Calculated properties

formula & symmetry & system & functional & remark & result \\
\hline
amorphous Ga-Zn oxide (Ga:Zn = 1:2) & - & Ga atom (bonded to 4 O at 1.81 to 1.88 Å) (the lower in coupling of 2 such), defect-free, quenched sample 3 & HSE06 on r²SCAN geometries & such values missed their lab check; a learned potential made the glass & NQCC C_Q for Ga-71 -12.0 MHz \\
otherwise H-covered 4H-SiC(0001) with bilayer steps & - & reaction SiH3* + H* → SiH2* + H2(g) (elimination from an adsorbed fragment; the group's H leaves with the other site's H) at an atom of a step's edge and a top atom bonded to it (C-SiH3 and Si-H), 2.62 nm² cell & transition-state theory on ωB97M-V//r²SCAN+rVV10 with a CCSD(T) cluster correction & not checked against measurements & log10 k$_{IS}$→TS (k in s⁻¹, IS = start of the path) at 1100 °C 1.0; log10 k$_{IS}$→TS (k in s⁻¹, IS = start of the path) at 1350 °C 3.0; log10 k$_{IS}$→TS (k in s⁻¹, IS = start of the path) at 1600 °C 4.4 \\
the gas-phase protolysis Al(CH3O)(CH3)2 + CH3OH → Al(CH3O)2(CH3) + CH4 & - & - & PBE0-D3(BJ)//ωB97X-D3(BJ) & the same calculation in ωB97M-V missed its lab check on activation energies & ΔH‡(298 K) relative to separated reactants on the singlet surface -22.5 kJ mol⁻¹ \\
gas-phase formation of RhH(CO)$_2$ and GeH$_3$CH$_2$CHCH$_2$ from Rh(CH$_2$CHCH$_2$)(CO)$_2$ and GeH$_4$ via ligand exchange & - & - & transition-state theory with Eckart tunneling on ωB97M-V//ωB97X-D3(BJ) & not checked against measurements & log₁₀ reaction probability per collision (100 °C, high-pressure limit) -14.2; log₁₀ reaction probability per collision (200 °C, high-pressure limit) -11.9; log₁₀ reaction probability per collision (300 °C, high-pressure limit) -10.6; log₁₀ reaction probability per collision (400 °C, high-pressure limit) -9.6 \\
Ru(CO)4 adsorbed on Ru(0001) precovered with 9.8 H per nm² & - & 1.02 nm² cell & rev-vdW-DF2 & this method missed its lab check on clean surfaces; a ligand is bound by another atom than usual; it may split as it lands; an adsorbed state may be short-lived & adsorption energy relative to that on the clean surface (positive = destabilized) 0.64 eV \\
the reactant complex of the gas-phase ligand exchange NbH3Cp2 + Zn(C2H5)2 → NbH2(C2H5)Cp2 + ZnH(C2H5) & - & singlet & PBE0-D3(BJ)//ωB97X-D3(BJ) & not checked against measurements & enthalpy minus the summed enthalpies of the isolated reactants, all at 298 K -47.5 kJ mol⁻¹ \\
TiN(001)/monoclinic ZrO$_2$(010)/TiN(001) capacitor & - & Zr atom (bonded to 4 O at 2.02 to 2.17 Å and 1 N at 2.22 Å; 2.0 Å from the defect's centre; 2.3 Å into the monoclinic ZrO2(010) from the electrode's outer plane) at an O vacancy (2.0 Å into the monoclinic ZrO2(010) from the electrode's outer plane) in a stack & LAK ΔSCF on r²SCAN geometries & atoms' shifts narrowly missed their lab check; one small model of the interface; the stack has a lower, rebuilt form; the stack's own moments are left out; without the defect, a final state screened by an electron from the metal, up to 1 eV under the poorly screened one; a final state screened by an electron from the metal, up to 1 eV under the poorly screened one & Zr 3d core-level shift (CLS) referenced to the same atom in the defect-free cell -0.32 eV \\
hydroxylated m-HfO$_2$(-111) with 2.3 terminal OH, 2.3 bridging OH and 2.3 H$_2$O per nm² & - & O atom (bonded to C, and to Hf of the surface) of intact adsorbed Mo(CO)6, at a coverage of 0.76/nm² & r²SCAN ΔSCF on r²SCAN+rVV10 geometries & its lab check passed, but had no case like this & O 1s binding energy (referenced to the vacuum level of the adsorbate-free surface, calibrated to one measured line) 539.29 eV; ΔBE(O 1s) vs. the substrate peak 4.55 eV; ΔBE_initial(O 1s) vs. substrate peak 3.98 eV; final-state (screening) contribution to the O 1s binding energy shift from the substrate line 0.57 eV \\
the reaction WOF4* → WOF3* + F* on Si-terminated tetragonal WSi2(112) precovered with 5.6 I per nm² & - & 1.24 nm² cell & harmonic transition-state theory on rev-vdW-DF2 & this method missed its lab check on clean surfaces' barriers; the layer has a lower arrangement that the search missed; the surface itself rearranges; the layer rearranges into a higher form than its reference, and a lower one may exist; may include a further rebuilding of the surface; may be too fast, as any rise to the separated fragments isn't counted & log10(s$_r$) at 300 °C, with s$_r$ the reactive sticking coefficient without blocking by the layer -10.5 \\
α-quartz SiO$_2$ & P3$_2$21 & Tc atom occupying a Si lattice site (Tc$_\text{Si}$), charge 0, spin 1/2, about C2 symmetry, nucleus: Si with 4 O at 1.60 to 1.62 Å, 3.16 Å from the atom with the most spin, mean of 2 alike & r²SCAN on HSE06 geometries & the ground state is unsure; the isotropic part lacks core polarization & isotropic ²⁹Si hyperfine parameter A$_{iso}$ -1.30 MHz; anisotropic ²⁹Si hyperfine constant b (A∥ = a + 2b) -0.75 MHz \\
gaseous GaH2(NMe3) & - & name: dihydrido(trimethylamine)gallium & binary-encounter-Bethe (BEB) theory on G0W0 levels//ωB97X-D3(BJ) & not checked against measurements & Maxwell-averaged electron ionisation rate coefficient ⟨σv⟩ at T$_e$ = 2 eV 1.2e-15 m³/s; Maxwell-averaged electron ionisation rate coefficient ⟨σv⟩ at T$_e$ = 3 eV 5.9e-15 m³/s; Maxwell-averaged electron ionisation rate coefficient ⟨σv⟩ at T$_e$ = 5 eV 2.8e-14 m³/s; Maxwell-averaged electron ionisation rate coefficient ⟨σv⟩ at T$_e$ = 10 eV 1.2e-13 m³/s \\
O-site vacancy in amorphous quaternary In–Ga–Zn–O, In:Ga:Zn = 3:1:2 & - & 168-atom cell, configuration 6 & HSE06 (relaxed in HSE06) + transition-state theory with r²SCAN prefactors & a learned potential made the glass; not checked against measurements; corrected for the glass's own relaxation; a lower path may be missing & log₁₀(D₀ / cm² s⁻¹) for charge state +2, 100–400 °C -0.4 \\